According to PBEsol on HSE06 geometries, Mn on Ga's site next to Zn on Ga's site in wurtzite GaN [P63mc] (charge -1, spin 2, about Cs symmetry, nucleus: Ga with 4 N at 1.95 Å, 3.2 Å from the atom with the most spin, mean of 2 alike) has a C$_{Q}$(⁶⁹Ga) of -2.26 MHz and a local spin population from Voronoi analysis of 0.006 electrons.